Crystal	Space group	Case	Functional	Substitution energy [eV]
Fe4CoPtNi2	P4/mmm	Zn_Ni (next to 8 Fe and 4 Pt), substituted fraction x = 1/8	PBEsol	-0.10
Co2Al5	P63/mmc	Si_Al (next to 10 Al and 3 Co), substituted fraction x = 1/20	r²SCAN	0.47